Simulation summary

monoclinic AgAuCl4 (silver tetrachloroaurate) in C2/m, fixed AgAuBr4 cell / r2SCAN+D3(BJ) / ⟨d_NN⟩ 2.361 Å / average distance from the Cl site to its 2 nearest neighbors 2.512 Å
rhombohedral YCo2NiGa4 in R-3m, -1.5% strain along the [0001] axis, no transverse cell relaxation / r2SCAN / ⟨d_NN⟩ 2.478 Å / shortest Y–neighbor distance in the first coordination shell 2.918 Å / longest center-to-vertex distance in the Y coordination polyhedron 2.918 Å
tetragonal AgCu2AsSe4 in I-42m, fixed AgCu2SbSe4 cell / r2SCAN / ⟨d_NN⟩ 2.478 Å / average distance from the As site to its 4 nearest neighbors 2.455 Å
AuScO2 in R-3m, on the lattice of AgScO2 / HSE06 / ⟨d_NN⟩ 2.080 Å / average distance from the Au site to its 2 nearest neighbors 2.067 Å
HfGeO4 in I41/a, +2.4% biaxial strain in the (110) plane, other dimensions held / r2SCAN / ⟨d_NN⟩ 1.847 Å / shortest Ge–neighbor distance in the first coordination shell 1.789 Å / longest center-to-vertex distance in the Ge coordination polyhedron 1.799 Å
hexagonal In2Bi3Sb in P-6m2, -4.5% strain along the [0001] axis, no transverse cell relaxation / r2SCAN (remark: doubtful: the k-mesh, or the interpolation on it, may be too coarse) / ⟨d_NN⟩ 3.097 Å / shortest Bi–neighbor distance in the first coordination shell 3.106 Å / longest center-to-vertex distance in the Bi coordination polyhedron 3.645 Å
Li5NBr2 in Immm, +3% biaxial strain in the (001) plane, other dimensions held / HSE06 / ⟨d_NN⟩ 2.138 Å / shortest Li–neighbor distance in the first coordination shell 1.918 Å / longest center-to-vertex distance in the Li coordination polyhedron 2.000 Å
tetragonal PdGa5 in I4/mcm, +4.5% shear, axes [110] and [001] / r2SCAN / ⟨d_NN⟩ 2.585 Å / shortest Pd–neighbor distance in the first coordination shell 2.482 Å / longest center-to-vertex distance in the Pd coordination polyhedron 2.732 Å
monoclinic ordered Sn0.5Ge0.5Si2C2 in Cm, under biaxial strain of -3.6% in the (010) plane, other dimensions fixed / r2SCAN / ⟨d_NN⟩ 1.911 Å / shortest Ge–neighbor distance in the first coordination shell 2.230 Å / longest center-to-vertex distance in the Ge coordination polyhedron 2.245 Å
B19 MoRh, +2.4% strain along the [100] axis, no transverse cell relaxation / r2SCAN / ⟨d_NN⟩ 2.738 Å / shortest Mo–neighbor distance in the first coordination shell 2.738 Å / longest center-to-vertex distance in the Mo coordination polyhedron 2.799 Å
CuAl2-type iron distannide, under biaxial strain of -2.4% in the (001) plane, other dimensions fixed / PBEsol / ⟨d_NN⟩ 2.671 Å / shortest Sn–neighbor distance in the first coordination shell 2.693 Å / longest center-to-vertex distance in the Sn coordination polyhedron 3.330 Å
tetragonal BeSc2SiN4 in I-42m, fixed BeAl2SiN4 cell / r2SCAN / ⟨d_NN⟩ 1.770 Å / average distance from the Sc site to its 4 nearest neighbors 1.958 Å
zinc-blende BeS in F-43m, +2% biaxial strain in the (001) plane, other dimensions held / HSE06 / ⟨d_NN⟩ 2.129 Å / shortest S–neighbor distance in the first coordination shell 2.129 Å / longest center-to-vertex distance in the S coordination polyhedron 2.129 Å
MnPdNi4 in F-43m, spins tetrahedral / PBEsol / ⟨d_NN⟩ 2.447 Å
hexagonal Ti2Sn in P63/mmc, +3% strain along the [11-20] axis, no transverse cell relaxation / r2SCAN / ⟨d_NN⟩ 2.776 Å / shortest Sn–neighbor distance in the first coordination shell 2.758 Å / longest center-to-vertex distance in the Sn coordination polyhedron 3.128 Å
tetragonal FeZn2 in I4/mmm, uud state / PBEsol / ⟨d_NN⟩ 2.573 Å